{"compound": "Ga₂NiCuZr₈", "space_group": "P422", "method": "MACE-MPA-0 (machine-learned potential)", "remark": "doubtful: the cell is unstable against strain in DFT", "B_0 [GPa]": 102}
{"compound": "AgTi", "space_group": "Pm-3m", "method": "PBEsol", "B_0 [GPa]": 126}
{"compound": "ZnMgSi₂P₄O₁₆", "space_group": "C2/m", "method": "SevenNet-0 (machine-learned potential)", "B_0 [GPa]": 85}
{"compound": "Pb₃MgSr₂", "space_group": "Cm", "method": "r2SCAN", "B_0 [GPa]": 33}